In2CO in R3m, (11-20) surface, 7.4 Å film by r²SCAN -> electron affinity (EA) 4.8 eV
CoNiSi4 in P4/mmm, no. 123, neutral vacancy on the cobalt sublattice, -2% biaxial strain in the (001) plane, 24-atom supercell by PBEsol -> average outward displacement of the defect's nearest neighbors -0.051 Å, largest displacement magnitude among host-lattice atoms 0.051 Å
ordered Sc0.5In0.5N in P4/mmm, no. 123 by LDA -> average electron effective mass 0.12 m0
wurtzite-stannite AZTS, bromine-for-sulfur substitution (site 1 of 3), substituted fraction x = 1/16 by PBEsol (remark: doubtful) -> calculated largest eigenvalue gap in the neighborhood of the Fermi level 0.408 eV
InGa5N6 in Pm, no. 6, neutral antisite indium on the gallium sublattice (site 3 of 5), 24-atom simulation cell, with respect to the elemental phases by MACE-MPA-0 (machine-learned potential) -> formation energy 1.4 eV
AgCdSb3 in I4mm, no. 107, 2D form, 2 monolayers by rVV10 (remark: doubtful) -> E_vac − EF 4.8 eV
aluminium nitride (AlN), neutral vacancy on the nitrogen sublattice in a sheet, supercell size: 32 atoms by HSE03 -> calculated largest eigenvalue gap in the neighborhood of the Fermi level 3.287 eV, calculated E_LUMO − E_HOMO 0.398 eV, total magnetic moment per cell 1 μB, max. atomic spin moment ms 0.028 μB
LiAg2 in P-3m1, no. 164, neutral vacancy on the silver sublattice, 27-atom simulation cell, Li-rich chemical potentials by PBE (remark: doubtful) -> formation energy 0.6 eV